Q: What does SevenNet-0 (machine-learned potential) give for a substitutional In impurity at the Ru site (site 1 of 2) in Co$_{3}$IrRu$_{2}$ [Amm2] (sublattice concentration 1/12)?
A: The substitution energy E$_{sub}$ is 0.68 eV.